When a surface Ni atom (bonded to 4 Si, and to Cl of the adsorbate; 0.2 Å above the adsorbate-free surface's top heavy atom) beside intact adsorbed SiMe3Cl on bare Pnma-NiSi(010) (shortest cell edge along b) (θ = 0.89 nm⁻²) is calculated with PBEsol ΔSCF on r²SCAN+rVV10 geometries (remark: its lab check passed, but had no case like this; the thin slab distorts; the surface is metastable, as it has a lower form; at best metastable, as a reacted form is lower), the Ni 2p3/2 CLS relative to the substrate component is -0.85 eV. We ran PBEsol ΔSCF on r²SCAN+rVV10 geometries on a surface Ni atom (bonded to 8 Ni; level with the surface's top heavy atom; one of 16 alike) of adsorbate-free Ni(100) (remark: about the mean of a spin-split line) and found that its Ni 2p3/2 CLS relative to the substrate component is -0.58 eV.